Simulation summary

Calculations on Al3NiSc3Si2 in P-62m, no. 189 with r2SCAN (remark: metallic, and in good metals electrons carry most of the heat) yield a Wiedemann–Franz electronic thermal conductivity at 300 K of 25 W m-1 K-1, a B/G of 1.33, a longitudinal speed of sound of 7.83 km/s, a transverse elastic wave velocity v_t of 4.80 km/s, a v_m of 5.30 km/s, a θ_D of 620 K and a minimum lattice thermal conductivity of 1.5 W m-1 K-1. Calculations on IrSSb in P21/c, no. 14 with r²SCAN+SOC yield a spin-orbit-induced spin splitting in the valence band of 0.00 meV, a valence-band spin-splitting coefficient α of 0.00 eV Å, a conduction-electron spin splitting of 0.00 meV and a spin-splitting strength α in the conduction band of 0.00 eV Å. Calculations on AcH(CN2) in P21/m, no. 11 with r2SCAN yield a conduction-band effective mass of 1.10 m_e. With r2SCAN, we obtain for FeRu4Ti3 in P4/mmm, no. 123 a number of 3d electrons per titanium atom in filled states of 2.8, a Ti 3d-band center vs. E_F (occupied states) of -2.47 eV, a number of 3d electrons per iron atom in filled states of 6.4, a Fe 3d-band center vs. E_F (occupied states) of -3.66 eV, a number of 4d electrons per ruthenium atom in filled states of 7.4 and a Ru 4d-band center vs. E_F (occupied states) of -2.66 eV.